The reaction N-H* + Zr(NEtMe)4 → N-Zr(NEtMe)3* + HNEtMe (first ligand exchange) on β-Si3N4(0001) with 6.0 NH2 and 6.0 NH per nm² (1.50 nm² cell) was studied in r2SCAN+rVV10 (remark: this method missed its lab check on barriers; includes a rearrangement after desorption), where its overall reaction barrier, maximum energy rise from any state to a subsequent state, including product desorption equals 0.76 eV.
splitting of chemisorbed SiHN(CH₃)₂ into adsorbed SiN(CH₃)₂ and a hydrogen adatom on Si-terminated Mo₃Si(110) was studied in harmonic transition-state theory on rev-vdW-DF2 (remark: this method missed its lab check on barriers), where its 200 °C forward rate constant, log10(k/s⁻¹) equals 10.5, its 300 °C forward rate constant, log10(k/s⁻¹) equals 11.1 and its 400 °C forward rate constant, log10(k/s⁻¹) equals 11.5.
Liᵢ migration in GaP (path: the lowest for long-range travel, charge +1) was studied in r2SCAN (remark: not checked against measurements), where its lowest principal value of the elastic dipole difference, saddle point minus orientation-averaged ground state (positive = expansive) equals -0.8 eV, its intermediate principal value of the saddle-point elastic dipole tensor relative to the orientation-averaged ground state (positive = expansive) equals 2.2 eV and its highest principal value of the activation elastic dipole tensor (saddle point minus orientation-averaged ground state, positive for expansion) equals 2.2 eV.
Within HSE06 on r2SCAN+rVV10 geometries, monoclinic P21/c HfO₂ doped with 12.5% Te on the cation sites (stress-free, one quasi-random Hf28Te4O64 cell) (remark: not checked against measurements) is found to have an E − E_Pca2_1 of -73.6 meV per formula unit.
Within HSE06 on r2SCAN geometries, an In atom (bonded to 5 O; 2.75 Å from the defect) at interstitial H (charge +1; as a hydroxyl; nearest metals Zn at 2.5 Å, Zn at 2.6 Å, Zn at 2.6 Å, In at 2.7 Å and In at 3.2 Å) in low-density amorphous InGaZnO₄ (5.24 g/cm³) (remark: such values missed their lab check, which had only other elements; a learned potential made the glass; includes a lasting rearrangement of the glass) is found to have a ¹¹⁵In quadrupolar coupling constant C_Q of 252 MHz.
Ir_2 supported on the 0.5 ML (2×1) phase of O chemisorbed in the threefold hollows of W(110) (lowest form found, including any reaction with the surface) was studied in PBEsol (remark: the same calculation in r2SCAN+rVV10 missed its lab check; it reacts with the surface, and a lower structure may well be missing), where its binding energy per atom relative to isolated adatoms (positive = bound) equals 0.11 eV, its per-atom energy with the bulk metal as zero equals 1.32 eV and its per-atom atomisation energy of the adsorbed cluster into gas-phase atoms, leaving the clean slab equals 7.06 eV.
Within r2SCAN+rVV10, the CF adsorption complex on fully NH-terminated TiN(111), the NH sitting in the following N layer positions (coverage 1.08 per nm², intact) (remark: an idealized termination; at best metastable, as a reacted form is lower in r2SCAN+rVV10; a bond of the surface opens) is found to have a net charge of the adsorbed species by Bader partitioning of 0.26 e, a work function shift upon adsorption of 0.17 eV and a modulus of the adsorbate's Hirshfeld-projected spin magnetic moment of 0.00 μB.
The 24 Zn atoms in amorphous In-Ga-Zn-O (In:Ga:Zn = 3:1:2) (defect-free, quenched sample 6) was studied in r2SCAN (remark: not checked against measurements; a learned potential made the glass), where its mean Zn 1s core-level binding-energy shift in the initial-state approximation for the 15 sites bonded to 4 O, with respect to the mean of all Zn sites equals 0.07 eV and its mean Zn 1s core-level binding-energy shift in the initial-state approximation for the 7 sites bonded to 5 O, with respect to the mean of all Zn sites equals -0.12 eV.
the surface reaction TiCl₄(ads) + SiCl₃(ads) → TiCl₃(ads) + SiCl₄(ads) on Si-terminated C54 TiSi₂(111) was studied in harmonic transition-state theory on RPBE//rev-vdW-DF2 (remark: further bonds break past the saddle), where its 200 °C forward rate constant per site at unit coverages, log10(k/s⁻¹) equals 4.0, its 300 °C forward rate constant per site at unit coverages, log10(k/s⁻¹) equals 5.5, its 400 °C forward rate constant per site at unit coverages, log10(k/s⁻¹) equals 6.7 and its log10 of the reverse rate constant in s⁻¹ at 300 °C, per site at unit coverages equals 3.6.
Within harmonic transition-state theory on rev-vdW-DF2, the reaction Mo(NH)Cl4* → Mo(NH)Cl3* + Cl* on Mo/N-terminated β-Mo2N(001) (remark: this method missed its lab check on barriers; the program warned about an electronic state) is found to have a log10 of the reverse rate constant in s⁻¹ at 300 °C, per site at unit coverages of 4.2.
Within rev-vdW-DF2, SiH₃CH₂CHCH₂* → CH₂CHCH₂* + SiH₃* on Si-terminated IrSi(011) (b < a < c) (remark: it probably has a faster way to split) is found to have a breaking C-Si bond distance at the TS of 2.31 Å, an absolute value of the transition-state imaginary frequency, frozen slab of 498 cm⁻¹, a net charge on the adsorbate at the saddle point (Bader partitioning) of -0.60 e and a ZPE(TS) − ZPE(reactant state) of -0.09 eV.
A freestanding (110) thin film (t = 1.36 nm) of WSi₂ [I4/mmm] (6 atomic layers, 300 K, current along [1-1-1]) was studied in PBEsol on rescaled r2SCAN geometries (remark: not checked against measurements), where its ballistic conductance per unit width equals 8.34 G₀/nm, its Sharvin conductance per unit cross section G_Sh/A equals 0.474 ×10¹⁵ S/m², its ballistic G/A as a fraction of the bulk value equals 2.83 and its σ/σ_bulk (same constant τ) equals 1.31.
Within RPBE//rev-vdW-DF2, CH₂CHCH₂* + O* → CH₂CCH₂* + OH* on Cu(111) is found to have an energy barrier measured from the isolated adsorbed reactants of 1.17 eV.
H migration by the interstitial mechanism in zinc-blende GaAs [F-43m] (path: the lowest for long-range travel, charge +1) was studied in HSE06 (remark: the same calculation in r2SCAN missed its lab check), where its migration volume ΔV_m = ∂E_m/∂P equals -6.6 Å^3, its strain derivative of the migration barrier for biaxial strain in the (001) plane (tensile positive), minimum over orientations equals 21 meV/%, its maximum ∂E_m/∂ε_biax over orientations, (001) plane, tensile strain positive equals 62 meV/%, its min. dE_m/dε over orientations (uniaxial stress ∥ [110], tensile ε > 0) equals 8 meV/% and its maximum strain derivative of the migration barrier over orientations, uniaxial stress along [110] (tensile strain positive) equals 53 meV/%.
Within PBE0-D3(BJ)//ωB97X-D3(BJ), gaseous Ga(OH) (name: hydroxogallium) (remark: not checked against measurements) is found to have a vertical ionisation energy (VIE) of 9.56 eV and an IE_ad of 9.49 eV.
Rh(acac)3* → Rh(acac)2* + acac* on O-precovered Rh(111) (5.1 O/nm²) (1.57 nm² cell, acac: acetylacetonate) was studied in r2SCAN+rVV10//rev-vdW-DF2 (remark: the same calculation in rev-vdW-DF2 missed its lab check on clean surfaces' barriers; the energy of spin polarization is rev-vdW-DF2's; any barrier to entering the layer is left out; DFT didn't follow the whole path; the slab's lower magnetic state isn't used), where its apparent activation barrier, referenced to the gas-phase reactant equals -1.11 eV.
the gas-phase ion-pair formation e⁻ + Ir(hfac)(C2H4)2 → Ir(hfac)(C2H4)⁻ + C2H4⁺ + e⁻ (hfac: hexafluoroacetylacetonato) was studied in r2SCAN-D4//ωB97X-D3(BJ) (remark: not checked against measurements), where its thermochemical threshold at 0 K equals 10.45 eV.
Within ωB97M(2)//PBE0-D3(BJ), the gas-phase reaction ZnCl(NHMe) → ZnCl + NHMe (remark: not checked against measurements) is found to have a reaction enthalpy for bond cleavage at 298 K of 311.6 kJ mol⁻¹.
SiMe3Cl adsorbed on Si(100)-(2×1), with one Cl on each dimer atom (coverage 0.85 per nm², intact) was studied in ωB97M-V//r2SCAN+rVV10 (remark: not checked against measurements), where its adsorption energy, negative when adsorption is favourable equals -0.34 eV.
Within ωB97M(2)//PBE0-D3(BJ), the gas-phase reaction PFCl2 → PCl2 + F is found to have a reaction enthalpy for bond cleavage at 298 K of 486.7 kJ mol⁻¹.
BaHg [Pm-3m] (r2SCAN structure) was studied in r2SCAN + SOC + Boltzmann transport with a constant mean free path (remark: not checked against measurements), where its Δρ_⊥/ρ_0 (orbital, averaged over three axes, Bλ = 100 T·nm) equals 0.39 %, its Δρ_⊥/ρ_0 (orbital, averaged over three axes, Bλ = 1000 T·nm) equals 24 %, its orbital LMR at B × MFP = 100 T nm (mean of three axes) equals 0.055 % and its orbital LMR at B × MFP = 1000 T nm (mean of three axes) equals 1.8 %.
The reaction Si-CH3 + CH3OH → Si-OCH3 + CH4 of one molecule with one Si-CH3 bond in organosilicate glass (SiCOH) with two methyl groups to three Si (modelled as Si27C18O45H54) (at one 1.85 Å bond picked as typical, with the attacked Si bonded to 3 O and 1 C, and the leaving C to 3 H and 1 Si at angles of 111°, 111° and 111° to the bond) was studied in rev-vdW-DF2 on r2SCAN+rVV10 geometries (remark: the same calculation in r2SCAN+rVV10 missed its lab check on reaction energies; the glass is a bond-switching model), where its overall reaction energy from the separated molecule and glass to the reacted glass and gaseous by-product (negative if exothermic) equals -1.18 eV.
rock-salt SnSb [Fm3̄m] (r2SCAN structure) was studied in HSE06 + Boltzmann transport with a constant mean free path (remark: the same calculation in r2SCAN missed its lab check; without dispersion, so weakly bound layers or chains may lie too far apart), where its low-field ordinary Hall constant at 295 K (positive if hole-like) equals -1.32 ×10⁻¹⁰ m³/C.
Within transition-state theory with Eckart tunneling on ωB97M-V//ωB97X-D3(BJ), the bimolecular gas-phase abstraction step CH₃ + RhCl₃ → CH₃Cl + RhCl₂ (remark: not checked against measurements; in ωB97M-V at 300 °C it's limited by collisions, so only an upper bound; a ground state's spin is unsure; needs a change of spin, so may be far slower; overstated, as the saddle lies below the reactants) is found to have a log10 of the reaction probability per collision (100 °C, doublet path, high-pressure limit) of 0.0, a log10 of the reaction probability per collision (200 °C, doublet path, high-pressure limit) of 0.0, a log10 of the reaction probability per collision (300 °C, doublet path, high-pressure limit) of 0.0 and a log10 of the reaction probability per collision (400 °C, doublet path, high-pressure limit) of 0.0.
Within CCSD(T)//ωB97X-D3(BJ), the dissociative attachment of a free electron to GaOCl (gas phase, products GaO⁻ and Cl) (remark: not checked against measurements) is found to have a thermochemical threshold at 0 K of 1.09 eV.
Within r2SCAN, In replacing Ba in rhombohedral TiBaO₃ [R3m] is found to have a number of unpaired electrons (q = +1) of 0.0, a number of unpaired electrons (q = 0) of 1, a number of unpaired electrons (q = -1) of 0.0 and a local magnetic moment on the In atom in charge state 0, within its PAW sphere of 0.45 μB.
Within RPBE ΔSCF on r2SCAN+rVV10 geometries, a surface O atom (bonded to 3 Mo, and to Hf of the adsorbate; 0.1 Å above the adsorbate-free surface's top heavy atom; one of 2 alike) beside intact adsorbed HfBr4 on 0.5 ML O(3-fold hollow)/Mo(110)-(2×1) (coverage 0.89 per nm²) (remark: its lab check passed, but had no case like this; partly dissociated, with a bond stretched by over 18%) is found to have an E_B(O 1s) (E_F = 0, calibrated to one experimental line) of 531.00 eV.
Within harmonic transition-state theory on rev-vdW-DF2, CH₃C(CH)NH(ads) → CH₃C(CH)N(ads) + H(ads) on NiAl(110) with mixed Al/Ni termination (remark: this method missed its lab check on barriers) is found to have a 200 °C forward rate constant, log10(k/s⁻¹) of 0.2, a 300 °C forward rate constant, log10(k/s⁻¹) of 2.4, a 400 °C forward rate constant, log10(k/s⁻¹) of 3.9 and a log10 of the reverse rate constant in s⁻¹ at 300 °C, per site at unit coverages of 3.2.
LuSi [Cmcm] (axes c < a < b) was studied in PBEsol + Boltzmann transport with electron-phonon scattering (remark: the same calculation in r2SCAN missed its lab check on Hall coefficients for a constant mean free path; so anisotropic that a polycrystal's value can lie far from the mean), where its ordinary Hall coefficient for B ∥ a and ω_cτ ≪ 1 at 295 K (R_H < 0 for electrons) equals 0.730 ×10⁻¹⁰ m³/C, its weak-field ordinary Hall coefficient at 295 K with the magnetic field along the b axis equals 2.06 ×10⁻¹⁰ m³/C, its weak-field ordinary Hall constant at 295 K for a c-axis field (positive if hole-like) equals 6.45 ×10⁻¹⁰ m³/C, its low-field ordinary Hall constant at 295 K, averaged over field directions (positive if hole-like) equals 3.08 ×10⁻¹⁰ m³/C and its 295 K Hall mobility calculated from directional means (phonon scattering only) equals 17 cm²/Vs.
A freestanding nanowire (growth direction [110], diameter 0.78 nm) of RuSi [Pm3̄m] (16 atoms per repeat, as Ru8Si8) was studied in RPBE on rescaled r2SCAN geometries (remark: this method missed its lab check on elements' work functions), where its workfunction ϕ equals 4.37 eV.
Within rev-vdW-DF2, the reaction NH* → H* + N* on Si-terminated NiSi2(111) is found to have a breaking N-H bond distance at the TS of 1.56 Å, an absolute value of the transition-state imaginary frequency, frozen slab of 1235 cm⁻¹, a net charge on the adsorbate at the saddle point (Bader partitioning) of -1.78 e and a ZPE(TS) − ZPE(reactant state) of -0.17 eV.
a two-atom system of uncharged S and Ca in free space (lowest electronic state found, relative to the separate atoms) was studied in scalar-relativistic CCSD(T) (remark: not checked against measurements), where its pair potential V(r) at r = 1.8 Å equals 0.760 eV and its pair potential V(r) at r = 2 Å equals -1.925 eV.